Q: What does r2SCAN meta-GGA give for cubic BiK2O6Pa(210) surface (Fm-3m)?
A: The surface energy γ is 1.13 J m-2.

Task: estimate the r2SCAN+rVV10 result for tetragonal Ru4Te5Y5(001) surface (P4/n).
Answer: surface energy γ 0.78 J m-2

Q: What does r2SCAN meta-GGA give for hexagonal C6InNb12PbSi4(11-21) surface (P-6)?
A: The surface energy γ is 1.99 J m-2.

Task: estimate the r2SCAN meta-GGA result for tetragonal BeCu2S4Sn(101) surface (I-4) (remark: may be polar).
Answer: surface energy γ 0.59 J m-2

Q: What does r2SCAN+rVV10 give for orthorhombic Bi4CuMg2NiSm2(001) surface (Pmm2) (no spin)?
A: The surface energy γ is 0.58 J m-2.

Q: What does r2SCAN meta-GGA give for triclinic C8CsTe(001) surface (P-1)?
A: The surface energy γ is 0.04 J m-2.

Task: estimate the r2SCAN meta-GGA result for the (001) surface of BaZr2Ir3PtAl2 (P4/nmm).
Answer: surface energy γ 0.20 J m-2

Task: estimate the r2SCAN+rVV10 result for the (001) surface of Li4CuGa2SbS8 (P-42m).
Answer: surface energy γ 0.65 J m-2

Q: What does r2SCAN meta-GGA give for tetragonal BaMg2Si2(116) surface (I4/mmm)?
A: The surface energy γ is 0.79 J m-2.

Task: estimate the r2SCAN+rVV10 result for the (11-20) surface of CsBO2 (R-3c).
Answer: surface energy γ 0.43 J m-2

Q: What does r2SCAN+rVV10 give for the (11-21) surface of Li2Ca6NiCu3As6 (P-62m) (no spin)?
A: The surface energy γ is 1.01 J m-2.

Task: estimate the r2SCAN meta-GGA result for tetragonal CuLi2PSe4(101) surface (I-4).
Answer: surface energy γ 0.31 J m-2

Q: What does r2SCAN meta-GGA give for the (0001) surface of RbNbS2 (P63/mmc) (remark: may be polar)?
A: The surface energy γ is 1.18 J m-2.

Task: estimate the r2SCAN+rVV10 result for the (130) surface of BiS2 (Cmc21).
Answer: surface energy γ 0.49 J m-2

Q: What does r2SCAN meta-GGA give for the (001) surface of Li2Ga2TiGeO8 (P2221)?
A: The surface energy γ is 1.09 J m-2.

Task: estimate the r2SCAN meta-GGA result for the (120) surface of GaB4As5 (I-4).
Answer: surface energy γ 1.16 J m-2

Task: estimate the r2SCAN meta-GGA result for the (10-10) surface of hexagonal antiperovskite Ba3SbN (P63/mmc).
Answer: surface energy γ 0.45 J m-2

Q: What does r2SCAN meta-GGA give for trigonal Cu3Te8Ti4(10-11) surface (P-3m1)?
A: The surface energy γ is 0.31 J m-2.

Task: estimate the r2SCAN meta-GGA result for rhombohedral HfOs4Sc2Ta(11-26) surface (R-3m).
Answer: surface energy γ 3.00 J m-2

Q: What does r2SCAN meta-GGA give for monoclinic Ag3GdIr3LiO32S8(001) surface (C2) (remark: perhaps lowered by a distortion)?
A: The surface energy γ is 0.76 J m-2.

Task: estimate the r2SCAN+U+rVV10 result for triclinic CaO8Ti4(02-1) surface (P-1).
Answer: surface energy γ 0.99 J m-2

Task: estimate the r2SCAN meta-GGA result for tetragonal Au2FePd2(001) surface (I4/mmm).
Answer: surface energy γ 1.01 J m-2

Q: What does r2SCAN meta-GGA give for orthorhombic FeGePtRu(112) surface (Pmn2_1)?
A: The surface energy γ is 1.43 J m-2.

Task: estimate the r2SCAN+rVV10 result for the (111) surface of (CO2)(TeF6) (Cmmm).
Answer: surface energy γ 0.10 J m-2

Q: What does r2SCAN meta-GGA give for cubic Na16O32TeW7(100) surface (P-43m)?
A: The surface energy γ is 0.54 J m-2.

Task: estimate the DFT (PBEsol) result for the (112) surface of ZrIrSi (Pnma).
Answer: surface energy γ 2.31 J m-2

Q: What does r2SCAN meta-GGA give for orthorhombic Ca2O4Ti(001) surface (Pbam)?
A: The surface energy γ is 1.05 J m-2.

Task: estimate the r2SCAN+rVV10 result for tetragonal BaGa6Pd(101) surface (P4/mmm).
Answer: surface energy γ 1.08 J m-2

Task: estimate the r2SCAN meta-GGA result for triclinic Ge4Lu7O20Tl(1-10) surface (P-1).
Answer: surface energy γ 1.08 J m-2

Q: What does DFT (PBEsol) give for tetragonal FNaO4Sr4(110) surface (I4/m)?
A: The surface energy γ is 0.66 J m-2.

Q: What does r2SCAN+rVV10 give for the (100) surface of B2AsP (I-42d)?
A: The surface energy γ is 2.03 J m-2.

Q: What does r2SCAN meta-GGA give for rhombohedral Ca2MgPd13Si2(10-14) surface (R3m)?
A: The surface energy γ is 1.33 J m-2.